Simulation summary

CsHF₂ (R-3m)
functional: hybrid DFT (HSE06)
remark: doubtful
direction-averaged hole mass mh (harmonic mean): 3.875 m₀

Sr₂SeH₂ (I4/mmm)
functional: DFT (LDA)
remark: doubtful
direction-averaged hole mass mh (harmonic mean): 0.888 m₀

ordered SrLuCuSe₀.₅S₂.₅ (Cm)
functional: WC
direction-averaged hole mass mh (harmonic mean): 0.537 m₀

LiCuGa₂SeS₃ (Cm)
functional: DFT (r2SCAN)
remark: doubtful
direction-averaged hole mass mh (harmonic mean): 0.671 m₀

ordered Mg₀.₄Cd₀.₆Se₀.₂S₀.₈ (Cm)
functional: WC
direction-averaged hole mass mh (harmonic mean): 0.416 m₀

CuBTeSe (Cc)
functional: TASK
direction-averaged hole mass mh (harmonic mean): 0.247 m₀

LaSeO₃H (P2₁/m)
functional: r2SCAN+D4
remark: doubtful
direction-averaged hole mass mh (harmonic mean): 0.777 m₀

TaTe₂H (R3m)
functional: DFT (LDA)
remark: doubtful
direction-averaged hole mass mh (harmonic mean): 0.372 m₀

PbCd₃Se₃S (Cm)
functional: DFT (PBEsol)
remark: doubtful
direction-averaged hole mass mh (harmonic mean): 0.955 m₀

Zn₆S₅Te (Cm)
functional: r2SCAN+D4
direction-averaged hole mass mh (harmonic mean): 0.352 m₀

MnIn₂S₂Se₂ (P1)
functional: DFT (r2SCAN)
direction-averaged hole mass mh (harmonic mean): 0.430 m₀
largest local magnetic moment (spin contribution): 4.360 μ_B

Cd2Pb2ZnSe5 (R3m)
functional: DFT (LDA)
direction-averaged hole mass mh (harmonic mean): 0.743 m₀

K₂MgCl₂I₂ (I4/mmm)
functional: r2SCAN+D4
direction-averaged hole mass mh (harmonic mean): 1.113 m₀

ordered RaBa₀.₅Sr₁.₅Se₃ (Cm)
functional: DFT (PBEsol)
remark: doubtful: it relaxed to a cell whose proportions differ from the given one's by over 8%
direction-averaged hole mass mh (harmonic mean): 0.427 m₀
Voigt–Reuss–Hill shear modulus: 24.16 GPa
Young's modulus (Voigt–Reuss–Hill average): 60.64 GPa
ω_max(Γ) of the simulation cell: 170.0 1/cm
ΔE_mix vs. P-3m1 RaSr₂Se₃ and P-3m1 RaBa₂Se₃: 5.013 meV per atom
polycrystalline Poisson's ratio ν (Hill average): 0.255

ordered KLu₂Ta₀.₅Nb₀.₅O₆ (Cm)
functional: hybrid DFT (HSE06)
remark: doubtful
direction-averaged hole mass mh (harmonic mean): 1.903 m₀

ordered Cd₀.₆₂₅Hg₀.₁₂₅Zn₀.₂₅Te (P3m1)
functional: DFT (r2SCAN)
direction-averaged hole mass mh (harmonic mean): 0.231 m₀